Calculations on a •N≡Ga3 dangling bond with an added Cl, near the interface of Si₃N₄ on polar-face Al₀.₂₅Ga₀.₇₅N (d = 1.0 Å into Al₀.₂₅Ga₀.₇₅N, interface 2: N-polar Al₀.₂₅Ga₀.₇₅N(0001̄)/Si₃N₄) with HISS (remark: one site in one model; a lower structure may be missing; the passivant also bonds to other atoms; the passivant doesn't stay bonded at the defect; the defect moves or rebonds away from this site; the same calculation in HSE06 missed its lab check) yield an Et − Ev (0/-2), Al₀.₂₅Ga₀.₇₅N of 2.42 eV.

Calculations on interstitial O near the SiO₂/Al₀.₂₅Ga₀.₇₅N interfaces on both polar faces (5.1 Å into the Al0.25Ga0.75N from interface 2, the N face, (000-1), of Al0.25Ga0.75N against SiO2, bonded to 2 Al + 2 Ga at charge +2, bonded to 3 Al at charge -2) with HISS (remark: one site in one model; not converged with the cell's size; the same calculation in HSE06 missed its lab check) yield an Et − Ev (0/-2), Al₀.₂₅Ga₀.₇₅N of 3.09 eV.